Simulation summary

Compound & Space group & System & Functional & Remark & Result \\
\hline
L12 Pt3Ag & Pm-3m & - & TM & - & density of electronic states g(E) within roughly 0.4 eV on either side of the Fermi level 0.874 states/eV per atom \\
FeNiPd3Au & Pmmm & 1 + 1 superlattice & GAM & - & density of electronic states g(E) within roughly 0.4 eV on either side of the Fermi level 0.833 states/eV per atom; spin polarisation near the Fermi level -58.76 %; highest spin moment of any atom 3.330 Bohr magnetons \\
SnTe$_2$ & P$\bar{3}$m1 & - & DFT-LDA & - & density of electronic states g(E) within roughly 0.4 eV on either side of the Fermi level 0.601 states/eV per atom \\
Nb2AlGa & P2/c & 2 + 2 superlattice & GAM & - & density of electronic states g(E) within roughly 0.4 eV on either side of the Fermi level 0.366 states/eV per atom \\
AgKCsF$_5$ & Pmmm & (3,3) superlattice & DFT-LDA & - & density of electronic states g(E) within roughly 0.4 eV on either side of the Fermi level 0.445 states/eV per atom \\
Sr$_4$GeSi$_3$ & Pmm2 & - & SCAN+rVV10 & - & density of electronic states g(E) within roughly 0.4 eV on either side of the Fermi level 0.347 states/eV per atom \\
SnPt$_4$Sr$_2$GeSi$_2$ & P$\bar{4}$m2 & (1,1) superlattice & LAK & doubtful: the cells may differ in a second way, such as a distortion that only some of them made, so their differences needn't come from the stated change & density of electronic states g(E) within roughly 0.4 eV on either side of the Fermi level 0.410 states/eV per atom \\
Cr$_4$WMo & Pmma & (2,2) superlattice & r2SCAN meta-GGA & - & density of electronic states g(E) within roughly 0.4 eV on either side of the Fermi level 1.220 states/eV per atom \\
SnCoCa & P4/nmm & - & r2SCAN meta-GGA & - & density of electronic states g(E) within roughly 0.4 eV on either side of the Fermi level 0.656 states/eV per atom; spin polarisation near the Fermi level -15.86 %; highest spin moment of any atom 1.352 Bohr magnetons \\
NiCoZr$_2$Ge$_2$ & Pmc2$_1$ & (1,1) superlattice & r2SCAN meta-GGA & - & density of electronic states g(E) within roughly 0.4 eV on either side of the Fermi level 0.629 states/eV per atom \\
hexagonal WC & P-6m2 & - & r2SCAN meta-GGA & - & density of electronic states g(E) within roughly 0.4 eV on either side of the Fermi level 0.142 states/eV per atom \\
InAlB$_4$ & Pmmm & (1,1) superlattice & OFR2 & - & density of electronic states g(E) within roughly 0.4 eV on either side of the Fermi level 0.160 states/eV per atom \\
Ta2Nb5V5 & P2/m & 1 + 1 superlattice & r2SCAN meta-GGA & - & density of electronic states g(E) within roughly 0.4 eV on either side of the Fermi level 1.456 states/eV per atom \\
PdAg4 & Immm & - & HSE06 hybrid DFT & - & density of electronic states g(E) within roughly 0.4 eV on either side of the Fermi level 0.223 states/eV per atom \\
La$_2$MgN$_2$ & I4/mmm & - & r2SCAN meta-GGA & - & density of electronic states g(E) within roughly 0.4 eV on either side of the Fermi level 0.336 states/eV per atom \\
Ni$_2$CoFe & Pmm2 & - & SCAN & - & density of electronic states g(E) within roughly 0.4 eV on either side of the Fermi level 0.584 states/eV per atom; spin polarisation near the Fermi level -52.66 %; highest spin moment of any atom 3.037 Bohr magnetons \\